Simulation summary

Crystal & Symmetry & Case & Functional & a-axis lattice constant [Å] & Lattice parameter b [Å] & Cell length c [Å] & avg. dopant–NN distance (4 neighbors) [Å] & Atomic volume change ΔΩ/Ω$_{0}$ [%] \\
\hline
ordered Sn$_{0.4}$Ge$_{0.2}$Si$_{0.4}$ & P1 & point defect Al$_{\mathrm{Si}}$ (site 2 of 4), 1 in 12 & r²SCAN & 4.189 & 5.973 & 11.09 & 2.537 & 0.795 \\